{"compound": "O vacancy with added S near the amorphous HfO2/amorphous SiO2 interface", "system": "z = 0.3 Å into amorphous HfO2, with z = 0 at interface 1", "method": "DFT-HSE06", "remark": "one site in one model; the glass itself may hold the carrier; this method missed its lab check", "transition level above valence band of amorphous HfO2 (0/-1) [eV]": 5.14, "transition level above valence band of amorphous HfO2 (-1/-2) [eV]": 5.43}
{"compound": "a-In–Ga–Zn–O with cation ratio In:Ga:Zn = 3:1:1", "system": "Ga atom (bonded to 4 O; 3.21 Å from the defect) at interstitial H (charge -1; as a hydroxyl; nearest metals In at 2.4 Å, In at 2.7 Å, In at 2.7 Å, In at 3.0 Å and Ga at 3.2 Å)", "method": "LAK on r²SCAN geometries", "remark": "such values missed their lab check; a learned potential made the glass; the structure isn't a minimum in HSE06; it may ionize in a larger cell; metals trap two of the electrons, and in HSE06 such forms are almost never as stable as charge +1; the sign means little, as η is near 1", "quadrupole coupling C_Q of ⁷¹Ga [MHz]": -19.8}
{"compound": "a-In–Ga–Zn–O with cation ratio In:Ga:Zn = 2:1:3", "system": "Zn atom (neighbours O at 1.93, 1.96, 2.00 and 2.01 Å; nearest metal Zn at 2.77 Å; 2.16 Å from the defect) at an O vacancy (charge +2; the missing O was bonded to 2 Ga and 2 Zn; nearest metals Ga at 2.1 Å, Zn at 2.2 Å, Zn at 2.4 Å, Ga at 2.4 Å and Zn at 3.2 Å)", "method": "LAK on r²SCAN geometries", "remark": "such values missed their lab check; a learned potential made the glass", "quadrupole coupling C_Q of ⁶⁷Zn [MHz]": 24.0, "field-gradient asymmetry η": 0.28}
{"compound": "clean NiSi(010) (Pnma setting, b the shortest axis)", "system": "O atom (bonded to C, and to Si of the surface) of intact adsorbed HCHO, surface coverage 0.89 nm⁻²", "method": "r²SCAN on r²SCAN+rVV10 geometries", "remark": "the thin slab distorts; the surface is metastable, as it has a lower form", "Bader charge of O (ground state) [e]": -1.36, "Bader charge of O (with the core hole, counting its charge) [e]": -0.82, "adsorbate's gain of Bader electrons with the core hole (which overstates the charge transfer)": 0.44}
{"compound": "a 4-atom Zn cluster on a free monolayer of MoS2, with one top S in 16 missing", "system": "lowest form found, unreacted with the surface", "method": "rev-vdW-DF2", "remark": "the same calculation in r2SCAN+rVV10 missed its lab check; each separated part has a vacancy of its own; a cluster changed between flat and heaped in this method; the flat form isn't level", "binding energy per atom against isolated adatoms (positive if bound) [eV]": 0.05, "energy to detach one atom as an isolated adatom [eV]": -0.08, "energy to split into adsorbed clusters of 2 and 2 atoms [eV]": -0.33}
{"compound": "amorphous Ga-Zn oxide (Ga:Zn = 5:1)", "system": "O atom (bonded to 2 Ga and 1 Zn; 2.69 Å from the defect) at an O vacancy (charge 0; the missing O was bonded to 3 Ga; nearest metals Ga at 1.5 Å, Ga at 1.7 Å, Ga at 2.4 Å, Ga at 3.1 Å and Ga at 3.4 Å)", "method": "DFT-r2SCAN", "remark": "such values missed their lab check; a learned potential made the glass", "quadrupole coupling C_Q of ¹⁷O [MHz]": 5.15, "field-gradient asymmetry η": 0.69}
{"compound": "α-cristobalite SiO2(101) with 4.9 single silanols per nm²", "system": "reaction O-Mn(iPr-amd)* + H2O + H2O → O-Mn(OH)* + HiPr-amd + H2O (co-reactant's ligand exchange; following O-H* + Mn(iPr-amd)2 → O-Mn(iPr-amd)* + HiPr-amd; the grafted Mn is bonded to one O and one OH of the surface; iPr-amd = N,N'-diisopropylacetamidinato), 1.63 nm² cell", "method": "ωB97M-V//r²SCAN+rVV10", "remark": "not checked against measurements", "co-adsorption energy of both molecules before reaction (negative if bound) [eV]": -1.38, "reaction energy (from the separated reactants to the separated products) [eV]": 0.76, "reaction energy (from the separated reactants to the separated products, at the best site found) [eV]": 0.55, "reaction energy (from the separated reactants to the adsorbed products, before desorption) [eV]": -1.40, "desorption energy of both gaseous products [eV]": 2.15}
{"compound": "W_Zn near the a-Al2O3/a-InGaZn4O7 interface", "system": "z = 2.7 Å into amorphous InGaZn4O7, with z = 0 at interface 1", "method": "DFT-HSE06", "remark": "one site in one model; shallow levels aren't counted", "stable charge across the gap of amorphous InGaZn4O7 [e]": 4}